DD-PBE0 predicts that V_O defect in amorphous In-Zn oxide, In/Zn = 1/1 (mean over sites, Fermi level at the conduction band minimum, against ½O2) (remark: a learned potential made the glass; not checked against measurements; some of its traps are shallow in r2SCAN, and may ionise in a larger cell) has a formation energy in charge state 0 of 3.15 eV.
rev-vdW-DF2 gives Ti(HN(CH3)2)(NH2) on the mixed N/Ti termination of TiN(100) (remark: this method missed its lab check) a formation energy (reference phases: Ti(s), CH4(g), NH3(g), H2(g)) of 0.87 eV.
DFT (PBEsol) gives an isolated surface vacancy on fcc-Ir(100) (in a larger cell of 175 sites, ideal cut) (remark: not checked against measurements) an energy of formation, E_f, measured from the bulk of 0.86 eV.
HSE06 hybrid DFT gives nitrogen substituting for oxygen in amorphous indium gallium zinc oxide (In:Ga:Zn = 2:3:1) (mean over 4 sites with 2 In + 2 Ga around the defect's anion, Fermi level at the conduction band minimum, against ½N2 and ½O2) (remark: a learned potential made the glass; not checked against measurements, and a related check on crystals missed) a formation energy in charge state -1 of 3.52 eV.
r²SCAN+rVV10//rev-vdW-DF2 gives Ru(CH3NC(CH3)NCH2)(Me-amd) adsorbed on Ru/Si-terminated CsCl-type RuSi(110) (Me-amd: N,N'-dimethylacetamidinate) (remark: the same calculation in rev-vdW-DF2 missed its lab check) a formation energy (reference phases: Ru(s), CH4(g), NH3(g), H2(g)) of 9.06 eV.
HSE06 hybrid DFT predicts that N-doped amorphous Ga-Zn-O (one N_O, Ga:Zn = 1:5) (at an O site originally bonded to Ga at 1.84 Å, Zn at 1.96 Å, Zn at 2.06 Å, Zn at 2.15 Å, Fermi level at the conduction band minimum, against ½N2 and ½O2) (remark: a learned potential made the glass; not checked against measurements, and a related check on crystals missed; one site in one model) has a formation energy in charge state +1 of 6.16 eV and a formation energy in charge state -1 of 3.25 eV.
HISS gives a vacant O site near the amorphous HfO2/monolayer WS2 interface (6.1 Å into the amorphous HfO2 from interface 1, at a site bonded to 3 Hf, Fermi level at the VBM of monolayer WS2, against O2 molecules) (remark: one site in one model; includes a wider rearrangement of the stack; not converged with the cell's size; a lower structure may be missing; not checked against measurements) a defect formation energy in charge state +2 of 0.89 eV.
HSE06 hybrid DFT gives a Ge vacancy near the interface of pseudomorphic Si0.75Ge0.25 on Si(001) (3.4 Å into the Si0.75Ge0.25 from interface 1, at a site bonded to 2 Ge + 2 Si, Fermi level at the VBM of Si0.75Ge0.25, against Ge) (remark: one site in one model; not checked against measurements) a defect formation energy in charge state +2 of 3.84 eV and a defect formation energy in charge state +1 of 3.70 eV.
r²SCAN+rVV10//rev-vdW-DF2 gives adsorbed CH3NH on Al/Rh-terminated RhAl(110) (remark: the same calculation in rev-vdW-DF2 missed its lab check) an E_f [CH4(g)/NH3(g)/H2(g) reference] of 0.43 eV.
r2SCAN meta-GGA predicts that an O vacancy in amorphous InGaZnO4 of low density (5.24 g/cm³) (mean over sites, Fermi level at the conduction band minimum, against ½O2) (remark: a learned potential made the glass; not checked against measurements) has a formation energy in charge state +2 of 3.57 eV and a formation energy in charge state 0 of 3.60 eV.
r²SCAN+rVV10//rev-vdW-DF2 gives BN(ads) on Ru(10-15) (remark: the same calculation in rev-vdW-DF2 missed its lab check) an E_f [BH3(g)/NH3(g)/H2(g) reference] of -2.32 eV.
optB88-vdW//rev-vdW-DF2 gives tmm adsorbed on Cu(111) (tmm: trimethylenemethane) (remark: the same calculation in rev-vdW-DF2 missed its lab check) a formation energy referenced to gas-phase CH4 and H2 of 3.98 eV.
HISS gives an O vacancy binding two H atoms in amorphous Ga-Zn-O (Ga:Zn = 1:1) (mean over sites, Fermi level at the conduction band minimum, against ½O2 and ½H2) (remark: a learned potential made the glass; not checked against measurements) a formation energy in charge state +2 of 5.07 eV and a formation energy in charge state 0 of 4.27 eV.
optB88-vdW//rev-vdW-DF2 gives SiICH2CHCH2 adsorbed on Si-terminated CoSi2(111) (remark: the same calculation in rev-vdW-DF2 missed its lab check) a reaction energy of formation from gaseous CH4, SiH4, HI and H2 of 0.97 eV.
r²SCAN+rVV10//rev-vdW-DF2 predicts that BHCl(ads) on W(110) (remark: the same calculation in rev-vdW-DF2 missed its lab check) has an E_f [BH3(g)/HCl(g)/H2(g) reference] of -3.42 eV.
RPBE//rev-vdW-DF2 gives CH2CHCHC adsorbed on Si-terminated TiSi(210) (axes b < c < a) (remark: the same calculation in rev-vdW-DF2 missed its lab check) a formation energy referenced to gas-phase CH4 and H2 of 5.50 eV.